(Li, V)-codoped w-AlN with Li on 16.7% and V on 16.7% of cation sites, cell and ions relaxed to zero stress, single Al32Li8V8N48 SQS cell
functional: r2SCAN
remark: not checked against measurements
a-axis lattice parameter: 3.156 Å
unit-cell parameter c: 4.954 Å

polar o-ZrO2 with 6.25% of the cations replaced by Sr and 3.12% of the O sites left vacant as compensation, (001) epitaxial film, -2% biaxial strain, alloy modeled by one Zr30Sr2O62 SQS
functional: r2SCAN
remark: not checked against measurements
a-axis lattice parameter: 5.203 Å
b-axis length: 4.977 Å
unit-cell parameter c: 5.217 Å